First-principles data

According to r²SCAN+rVV10, BaCaBiBr in R-3m has an electron density of states mass of 1.6 m_e, an effective density of conduction states at 300 K of 4.9e+19 per cm³, a distance to the next conduction band of 0.43 eV, a hole mass of 5.3 m_e, a hole density of states mass of 8.8 m_e and an effective density of valence states at 300 K of 6.5e+20 per cm³.

At the r²SCAN+rVV10 level, Cs4Ce3YS8 in R-3m shows an electron density of states mass of 0.87 m_e, an effective density of conduction states at 300 K of 2e+19 per cm³, a distance to the next conduction band of its spin of 0.00 eV, a distance to the conduction bottom of the other spin of 0.03 eV, a hole density of states mass of 17 m_e and an effective density of valence states at 300 K of 1.7e+21 per cm³.

At the r²SCAN+U level, Bi17W3O33 in #1 shows an electron density of states mass of 2.3 m_e, an effective density of conduction states at 300 K of 8.6e+19 per cm³, a distance to the next conduction band of its spin of 0.12 eV, a distance to the conduction bottom of the other spin of 0.01 eV, a hole mass of 4.6 m_e and a hole density of states mass of 4.1 m_e.

At the r²SCAN+rVV10 level, C6H5OF in P21 shows an electron density of states mass of 4.3 m_e, an effective density of conduction states at 300 K of 2.3e+20 per cm³, a distance to the next conduction band of 0.07 eV, a hole mass of 8.3 m_e, a hole density of states mass of 11 m_e and an effective density of valence states at 300 K of 9.6e+20 per cm³.

According to r²SCAN+U+rVV10, Cs2MnInCl6 in #166 has an electron density of states mass of 0.42 m_e, an effective density of conduction states at 300 K of 6.8e+18 per cm³, a distance to the next conduction band of its spin of 0.12 eV, a hole mass of 1.1 m_e, a hole density of states mass of 1.8 m_e and an effective density of valence states at 300 K of 6e+19 per cm³.

According to r²SCAN+rVV10, CsKSiOS2 in #2 has an electron density of states mass of 0.46 m_e, an effective density of conduction states at 300 K of 7.8e+18 per cm³, a distance to the next conduction band of 0.25 eV, a hole mass of 2.4 m_e, a hole density of states mass of 6.0 m_e and an effective density of valence states at 300 K of 3.7e+20 per cm³.

At the r²SCAN+rVV10 level, KIn4I5 in #87 shows an electron density of states mass of 0.93 m_e, an effective density of conduction states at 300 K of 2.3e+19 per cm³, a distance to the next conduction band of 0.39 eV, a hole mass of 0.47 m_e, a hole density of states mass of 1.4 m_e and an effective density of valence states at 300 K of 4e+19 per cm³.

According to r²SCAN+rVV10, C7H7NO2 in #4 has an electron density of states mass of 5.0 m_e, an effective density of conduction states at 300 K of 2.8e+20 per cm³, a distance to the next conduction band of 0.00 eV, a hole mass of 4.1 m_e, a hole density of states mass of 11 m_e and an effective density of valence states at 300 K of 9e+20 per cm³.

At the r²SCAN+U level, Na3Mg2MoO6 in #12 shows an electron density of states mass of 12 m_e, an effective density of conduction states at 300 K of 1.1e+21 per cm³, a distance to the next conduction band of its spin of 0.06 eV, a hole mass of 14 m_e, a hole density of states mass of 17 m_e and an effective density of valence states at 300 K of 1.8e+21 per cm³.

According to r²SCAN+U, CoRuF6 in #1 has an electron density of states mass of 22 m_e, an effective density of conduction states at 300 K of 2.7e+21 per cm³, a distance to the next conduction band of its spin of 0.01 eV, a hole mass of 39 m_e, a hole density of states mass of 26 m_e and an effective density of valence states at 300 K of 3.4e+21 per cm³.

According to DFT (r2SCAN), FeSi4As4 in #1 has an electron density of states mass of 1.7 m_e, an effective density of conduction states at 300 K of 5.6e+19 per cm³, a distance to the next conduction band of 0.14 eV, a hole mass of 2.1 m_e, a hole density of states mass of 3.9 m_e and an effective density of valence states at 300 K of 1.9e+20 per cm³.

According to DFT (r2SCAN), KYP4O12 in C2/c has an electron density of states mass of 0.53 m_e, an effective density of conduction states at 300 K of 9.6e+18 per cm³, a distance to the next conduction band of 0.41 eV, a hole mass of 8.7 m_e, a hole density of states mass of 11 m_e and an effective density of valence states at 300 K of 9.2e+20 per cm³.

At the DFT (r2SCAN) level, Ce2O2Te in #139 shows an electron density of states mass of 0.78 m_e, an effective density of conduction states at 300 K of 1.7e+19 per cm³, a distance to the next conduction band of its spin of 0.22 eV, a distance to the conduction bottom of the other spin of 0.56 eV, a hole mass of 3.7 m_e and a hole density of states mass of 2.9 m_e.

According to r²SCAN+rVV10, AsF5 in I4/m has an electron density of states mass of 0.98 m_e, an effective density of conduction states at 300 K of 2.4e+19 per cm³, a hole mass of 34 m_e, a hole density of states mass of 43 m_e, an effective density of valence states at 300 K of 7.1e+21 per cm³ and a distance to the next valence band of 0.39 eV.

At the DFT (r2SCAN) level, ordered BaHg0.5Zn0.5OSe in #156 shows an electron density of states mass of 0.24 m_e, an effective density of conduction states at 300 K of 3e+18 per cm³, a distance to the next conduction band of 0.67 eV, a hole mass of 1.0 m_e, a hole density of states mass of 2.3 m_e and an effective density of valence states at 300 K of 8.8e+19 per cm³.

According to DFT (r2SCAN), LaSi3N5 in #19 has an electron density of states mass of 4.5 m_e, an effective density of conduction states at 300 K of 2.4e+20 per cm³, a distance to the next conduction band of 0.00 eV, a hole mass of 2.9 m_e, a hole density of states mass of 2.7 m_e and an effective density of valence states at 300 K of 1.1e+20 per cm³.

According to DFT (r2SCAN), AgBi3O4Cl2 in Amm2 has an electron density of states mass of 0.80 m_e, an effective density of conduction states at 300 K of 1.8e+19 per cm³, a distance to the next conduction band of 1.07 eV, a hole mass of 4.9 m_e, a hole density of states mass of 7.2 m_e and an effective density of valence states at 300 K of 4.9e+20 per cm³.

At the r²SCAN+rVV10 level, chalcopyrite GaSb0.5As0.5 shows an electron density of states mass of 0.042 m_e, an effective density of conduction states at 300 K of 2.2e+17 per cm³, a distance to the next conduction band of 0.62 eV, a hole mass of 0.32 m_e, a hole density of states mass of 0.61 m_e and an effective density of valence states at 300 K of 1.2e+19 per cm³.

At the r²SCAN+rVV10 level, RbAgPdCl6 in #149 shows an electron density of states mass of 9.0 m_e, an effective density of conduction states at 300 K of 6.7e+20 per cm³, a distance to the next conduction band of 0.06 eV, a hole mass of 21 m_e, a hole density of states mass of 23 m_e and an effective density of valence states at 300 K of 2.8e+21 per cm³.

At the DFT (r2SCAN) level, half-Heusler ZrPtPb shows an electron density of states mass of 1.9 m_e, an effective density of conduction states at 300 K of 6.4e+19 per cm³, a distance to the next conduction band of 0.64 eV, a hole mass of 0.70 m_e, a hole density of states mass of 2.1 m_e and an effective density of valence states at 300 K of 7.6e+19 per cm³.

According to r²SCAN+rVV10, Na2SmTbSe4 in #10 has an electron density of states mass of 1.0 m_e, an effective density of conduction states at 300 K of 2.5e+19 per cm³, a distance to the next conduction band of 0.02 eV, a hole mass of 0.86 m_e, a hole density of states mass of 1.6 m_e and an effective density of valence states at 300 K of 5.3e+19 per cm³.

At the r²SCAN+U level, KZnFeF6 in #74 shows an electron density of states mass of 32 m_e, an effective density of conduction states at 300 K of 4.6e+21 per cm³, a distance to the next conduction band of its spin of 0.03 eV, a hole mass of 1.7 m_e, a hole density of states mass of 3.8 m_e and an effective density of valence states at 300 K of 1.8e+20 per cm³.

According to DFT (r2SCAN), Ba2AgWO6 in #12 has an electron density of states mass of 5.2 m_e, an effective density of conduction states at 300 K of 3e+20 per cm³, a distance to the next conduction band of its spin of 2.49 eV, a hole mass of 1.4 m_e, a hole density of states mass of 4.9 m_e and an effective density of valence states at 300 K of 2.7e+20 per cm³.

According to DFT (r2SCAN), Sc(HPO4)(H2PO4)·H2O in #14 has an electron density of states mass of 7.4 m_e, an effective density of conduction states at 300 K of 5e+20 per cm³, a distance to the next conduction band of 0.00 eV, a hole mass of 3.2 m_e, a hole density of states mass of 4.9 m_e and an effective density of valence states at 300 K of 2.8e+20 per cm³.